Calculated properties

(001) facet of θ-CuAl2, Al-terminated, with adsorbed CHC, 1.46 nm² surface supercell by rev-vdW-DF2 (remark: not checked against measurements; the surface itself rearranges; the thin slab's top layer has slid) => average formation energy per adsorbed species at 5.5 per square nanometre, relative to CH4 and H2 in the gas phase 3.30 eV
gaseous Nb(NMe2)3, name: tris(dimethylamido)niobium by binary-encounter-Bethe (BEB) theory on Hartree-Fock orbitals with an ωB97M-V threshold (remark: not checked against measurements; Hartree-Fock's electronic state may differ from DFT's) => ionization rate constant Kiz for Maxwellian electrons at Te = 2 eV 1.8e-15 m³/s, ionization rate constant Kiz for Maxwellian electrons at Te = 3 eV 9.1e-15 m³/s, ionization rate constant Kiz for Maxwellian electrons at Te = 5 eV 4.6e-14 m³/s, ionization rate constant Kiz for Maxwellian electrons at Te = 10 eV 2.1e-13 m³/s
bare ruthenium(0001), reaction Ru(EtCp)2 → C14H17Ru* + H* (by C-H scission; Ru(EtCp)2 = bis(ethylcyclopentadienyl)ruthenium) at a full inhibitor layer of 1,2-ethanedithiol (bound by ethanedithiol → C2H5S2* + ½ H2; 3.2 per nm²), less one molecule per cell,, 1.57 nm² periodic slab, gas held at 10 Pa by transition-state theory on r²SCAN+rVV10 (remark: not checked against measurements; assumes that the H is carried off; with estimated vibrations) => log10 of the site-normalised net rate (s⁻¹) at 150 °C, parallel reactions not considered 4.2, log10 of the site-normalised net rate (s⁻¹) at 250 °C, parallel reactions not considered 4.1, log10 of the site-normalised net rate (s⁻¹) at 350 °C, parallel reactions not considered 4.1
the gas-phase reaction GeH3(NH2) → GeH2 + NH3 by transition-state theory on r²SCAN-D4//PBE0-D3(BJ) (remark: not checked against measurements) => log10[k∞(200 °C)/s⁻¹] -11.2, log10[k∞(300 °C)/s⁻¹] -6.8, log10[k∞(400 °C)/s⁻¹] -3.8
an adlayer of CH3 on N-terminated ε-TaN(10-11), 1.12 nm² cell by rev-vdW-DF2 (remark: a forced packing, past saturation) => φ (coverage 11.6 nm⁻²) 3.57 eV, layer-averaged Bader charge of the adsorbates at a surface density of 11.6 nm⁻² -0.26 e, φ (coverage 12.5 nm⁻²) 4.13 eV, layer-averaged Bader charge of the adsorbates at a surface density of 12.5 nm⁻² -0.25 e, φ (coverage 13.4 nm⁻²) 3.77 eV, layer-averaged Bader charge of the adsorbates at a surface density of 13.4 nm⁻² -0.23 e
gas-phase reaction SiF4(SMe2) → SiF4 + Me2S by CCSD(T)//PBE0-D3(BJ) (remark: not checked against measurements; a ligand is only loosely held) => BDE at 298 K 10.7 kJ mol⁻¹
sinoite (disilicon dinitride oxide), N monovacancy, charge -2, spin 1/2, about C1 symmetry, nucleus: Si with 1 O at 1.63 Å and 3 N at 1.72 to 1.74 Å, 5.13 Å from the atom with the most spin by HSE06 (remark: the isotropic part lacks core polarization) => isotropic hyperfine constant a(²⁹Si) -42.0 MHz, silicon-29 dipolar hyperfine coupling constant (A∥ − A_iso)/2 -1.72 MHz
the gas-phase dissociative electron attachment e⁻ + BeF2 → BeF⁻ + F by PBE0-D3(BJ)//ωB97X-D3(BJ) (remark: not checked against measurements) => thermodynamic threshold energy at 0 K 5.94 eV
one Pd atom on free-standing pristine monolayer h-BN, at 6% biaxial tension by RPBE on r²SCAN+rVV10 geometries (remark: the same calculation in r2SCAN+rVV10 missed its lab check) => E_ads at the most favorable site, referenced to the isolated atom, positive for binding 0.79 eV, ΔETS for atom permeation, referenced to the gas-phase atom 4.09 eV
bare RuAl(110) surface, F atom (bonded to Al and Ru of the surface; one of 2 alike) of reacted CF3 (split into CF (on Ru) and 2 × F (on Al and Ru)), at a coverage of 1.00/nm² by r²SCAN on r²SCAN+rVV10 geometries (remark: other products may be lower) => ground-state Bader charge of F -0.84 e, Bader charge on F in the core-hole state, including the charge of the hole -0.11 e, screening electrons gained by the adsorbate with the core hole (Bader count, which overstates charge transfer) 0.35
wurtzite AlN with Mg on 25% of the cation sites and Zr on 25% of the cation sites, with the dopants filling whole columns along c, stress-free, Al24Mg12Zr12N48 cell by PBEsol (remark: the same calculation in r2SCAN+rVV10 missed its lab check) => thickness-extensional coupling factor squared, k_t² 23.2 %
amorphous SiO2 with 1.4 free OH per nm², etch step (*O)3Si(OH) + HF(g) → (*O)2SiF(OH) + *OH (HF breaking the Si-O back bond, with a neighbouring group of the surface as the proton's relay), at the Si that starts bonded to O at 1.62, O at 1.63, O at 1.65 and O at 1.66 Å, whose 1.63 Å bond breaks, 1.45 nm² cell by HSE06-D3(BJ)//r²SCAN+rVV10 (remark: not checked against measurements; one patch of a glass that a learned potential made; one site of one small amorphous model; the surface is metastable, as it has a lower form) => pre-reaction adsorption energy (negative = favorable) -0.36 eV
clean α-Al2O3(0001) slab, surface Al atom (bonded to 3 O, and to N of the adsorbate; 0.5 Å above the adsorbate-free surface's top heavy atom) beside the adsorbed product of the step SiMe2(NMe2)2 → SiMe2(NMe2)* + NMe2*, at a coverage of 0.73/nm² by r²SCAN ΔSCF on r²SCAN+rVV10 geometries (remark: its lab check passed, but had no case like this; the product may have lower forms) => Al 2p3/2 binding energy shift relative to the substrate peak -1.55 eV, ΔBE_initial(Al 2p3/2) vs. substrate peak -1.81 eV, final-state term of ΔEB(Al 2p3/2) relative to the substrate peak 0.26 eV
atomic oxygen adsorbate on unpassivated RuO2(110), surface coverage 0.85 /nm² by rev-vdW-DF2 (remark: may include a change of the slab's magnetic state) => shortest O-Ru bond length between adsorbate and surface 1.71 angstrom
the aqueous cleavage of the Si-N bond of SiF3-NHSiH3 (a cluster model of silicon nitride) by acetic acid, 3 further explicit waters, etchant at 1 mol/L, an alternative to the lowest path found, associative path by ωB97M-V/C-PCM//B3LYP-D4 (remark: this method missed its lab check; rough, as a constrained structure stands in for a saddle; ωB97M-V's Si-N barriers are far below those from measured etch rates) => effective activation Gibbs energy at 25 °C (maximum rise above the lowest preceding minimum, reactants included) 55.5 kJ mol⁻¹
amorphous In-Ga-Zn-O (In:Ga:Zn = 2:1:1), In atom (bonded to 5 O; to 6 O without the defect; 2.55 Å from the defect) at an O vacancy (charge 0; the missing O was bonded to 3 In and 1 Zn; nearest metals Zn at 1.7 Å, In at 2.1 Å, In at 2.1 Å, In at 2.6 Å and In at 3.5 Å) by r2SCAN (remark: such values missed their lab check, which had only other elements; a learned potential made the glass) => ¹¹⁵In nuclear quadrupole coupling constant (C_Q) 262 MHz, η (EFG) 0.68